Task: estimate the r²SCAN+rVV10 result for CsPbPS4 (#62).
Answer: net magnetic moment 0.0 μB per atom

Task: estimate the r²SCAN+rVV10 result for PtGeSe (#29).
Answer: net magnetic moment 0.0 μB per atom

Q: What does DFT (r2SCAN) give for TiV2O4 (C2/m)?
A: The net magnetic moment is 0.0 μB per atom.

Q: What does DFT (r2SCAN) give for Sc3Pd5 (Cmmm)?
A: The net magnetic moment is 0.0 μB per atom.

Q: What does DFT (r2SCAN) give for D024 HfPd3 (P63/mmc)?
A: The net magnetic moment is 0.0 μB per atom.

Task: estimate the DFT (r2SCAN) result for Zr3GeN (#63).
Answer: net magnetic moment 0.0 μB per atom